Calculations on YAu2Sn (Fm-3m) with DFT (r2SCAN) yield a K$_{0}$ of 99 GPa. Calculations on CaCo$_{2}$N$_{2}$ (I4/mcm, #140) with DFT (r2SCAN) yield an abs(C$_{Q}$) for Co of 33.4 MHz, a highest pure quadrupole resonance frequency of cobalt of 6.90 MHz, a principal component of the electric field gradient at the nitrogen site of -3.34 ×10²¹ V/m², a η$_{Q}$(N) of 0.68, an abs(C$_{Q}$) for N of 1.65 MHz and a highest pure quadrupole resonance frequency of nitrogen of 1.52 MHz. Calculations on rhombohedral scandium trifluoride (R$\bar{3}$c, #167) with DFT (r2SCAN) yield a valence-band hole effective mass within the ab plane of 5.0 m_0 and a m$_{h}$* (∥ c) of 5.1 m_0. With r2SCAN+U, we obtain for Mg2MnWO6 (R3) a shear elastic modulus of 68.6 GPa, an elastic modulus (E) of 178 GPa, a Poisson ratio of 0.30, a density ρ of 5.86 g/cm3, a K of 147 GPa and a universal anisotropy index A^U of 0.49.